{"compound": "MgZn3Se4", "space_group": "P-43m", "system": "point defect Au_i, ordered alloy, chemical potentials referenced to the elemental phases", "method": "DFT-HSE06", "remark": "a lower state may be missing; not checked against measurements", "defect formation energy E^f for a mid-gap Fermi level [eV]": 1.84, "thermodynamically stable charge state at EF = E_VBM + Eg/2 [e]": 1, "energy of formation for net charge +1 with the electron chemical potential at the VBM [eV]": 0.52, "energy of formation for net charge -1 with the electron chemical potential at the VBM [eV]": 5.55}
{"compound": "tetragonal MgF2", "system": "point defect Ag_i, Δμi = 0 for all elements, relative to the elemental phases", "method": "rev-vdW-DF2 with HSE06 band edges", "remark": "a lower state may be missing; the guest may have taken a host atom's site; not checked against measurements", "defect formation energy E^f for a mid-gap Fermi level [eV]": 4.38, "thermodynamically stable charge state at EF = E_VBM + Eg/2 [e]": 1}
{"compound": "ordered Ga0.875Al0.125As", "space_group": "F-43m, no. 216", "system": "bromine-on-arsenic substitution, ordered alloy, 16e Wyckoff site, 4-fold Ga coordination, average bond length 2.46 Å, chemical potentials of the pure elements", "method": "r2SCAN with HSE06 band edges", "remark": "not checked against measurements", "defect formation energy E^f for a mid-gap Fermi level [eV]": 1.23, "thermodynamically stable charge state at EF = E_VBM + Eg/2 [e]": 2}
{"compound": "GaAl3P4", "space_group": "P-43m", "system": "point defect Ta_i, ordered alloy, chemical potentials referenced to the elemental phases", "method": "rev-vdW-DF2 with HSE06 band edges", "remark": "a lower state may be missing; not checked against measurements", "defect formation energy E^f for a mid-gap Fermi level [eV]": 3.57, "thermodynamically stable charge state at EF = E_VBM + Eg/2 [e]": 1}
{"compound": "As2Se3", "space_group": "C2/m", "system": "point defect Nb_As, 4i Wyckoff site, 6 Se neighbours, mean distance 2.68 Å, chemical potentials set to the elemental phases", "method": "r2SCAN+rVV10 with HSE06 band edges", "remark": "not checked against measurements", "defect formation energy E^f for a mid-gap Fermi level [eV]": -1.88, "thermodynamically stable charge state at EF = E_VBM + Eg/2 [e]": 2}
{"compound": "cristobalite-like GeSe2", "space_group": "I-42d", "system": "Bi on Se's site, with the pure elements as reservoirs", "method": "rev-vdW-DF2 with HSE06 band edges", "remark": "not converged with the cell's size; not checked against measurements", "defect formation energy E^f for a mid-gap Fermi level [eV]": 0.95, "thermodynamically stable charge state at EF = E_VBM + Eg/2 [e]": 1}
{"compound": "Bi3SbTe6", "space_group": "R-3m", "system": "interstitial Mn, an ordered alloy, with the pure elements as reservoirs", "method": "rev-vdW-DF2 with HSE06 band edges", "remark": "a lower state may be missing; not checked against measurements", "defect formation energy E^f for a mid-gap Fermi level [eV]": 0.49, "thermodynamically stable charge state at EF = E_VBM + Eg/2 [e]": 2}
{"compound": "rhombohedral perovskite LaAlO3", "system": "point defect Si_O, Δμi = 0 for all elements, relative to the elemental phases", "method": "DFT-HSE06", "remark": "not checked against measurements", "defect formation energy E^f for a mid-gap Fermi level [eV]": 9.32, "thermodynamically stable charge state at EF = E_VBM + Eg/2 [e]": 4, "energy of formation for net charge +4 with the electron chemical potential at the VBM [eV]": -1.64, "energy of formation for net charge +2 with the electron chemical potential at the VBM [eV]": 5.16, "energy of formation for net charge 0 with the electron chemical potential at the VBM [eV]": 12.44}